{"compound": "ZnIn2SnP4", "space_group": "I-42m", "method": "DFT-r2SCAN", "average electron effective mass [m_0]": 0.10}
{"compound": "C16H14CaN2O4", "space_group": "C2/c", "method": "r²SCAN+rVV10", "average electron effective mass [m_0]": 8.90}
{"compound": "Cs2PoF6", "space_group": "P-3m1", "method": "DFT-r2SCAN", "average electron effective mass [m_0]": 2.40}
{"compound": "Ti2GeO6", "space_group": "Ibam", "method": "DFT-r2SCAN", "average electron effective mass [m_0]": 2.70}
{"compound": "C12H14Cl2N2OS", "space_group": "P-1", "method": "r²SCAN+rVV10", "average electron effective mass [m_0]": 15.00}
{"compound": "Cu3PdCl8", "space_group": "C2/m", "method": "r²SCAN+rVV10", "average electron effective mass [m_0]": 17.00}
{"compound": "Na4BeCl6", "space_group": "Cc", "method": "r²SCAN+rVV10", "average electron effective mass [m_0]": 0.46}
{"compound": "SrGe5Br12", "space_group": "C2/m", "method": "r²SCAN+rVV10", "average electron effective mass [m_0]": 0.49}
{"compound": "Ca5O4(OH)2", "space_group": "P-3m1", "method": "r²SCAN+rVV10", "average electron effective mass [m_0]": 0.87}
{"compound": "YZnInSe3", "space_group": "Cmcm", "method": "r²SCAN+rVV10", "average electron effective mass [m_0]": 0.66}
{"compound": "Ba2ZnS2F2", "space_group": "P-4m2", "method": "DFT-r2SCAN", "average electron effective mass [m_0]": 0.40}
{"compound": "La2MnO2Se2", "space_group": "P-4m2", "method": "DFT-r2SCAN", "average electron effective mass [m_0]": 0.97}
{"compound": "Li3NdHo2Te6", "space_group": "C2/m", "method": "r²SCAN+rVV10", "average electron effective mass [m_0]": 0.39}
{"compound": "C28H46Li2N4", "space_group": "P-1", "method": "r²SCAN+rVV10", "average electron effective mass [m_0]": 35.00}
{"compound": "Na2PbI4", "space_group": "Cmmm", "method": "r²SCAN+rVV10", "average electron effective mass [m_0]": 0.50}
{"compound": "Cs2PaPu2Se6", "space_group": "C2/m", "method": "r²SCAN+rVV10", "average electron effective mass [m_0]": 23.00}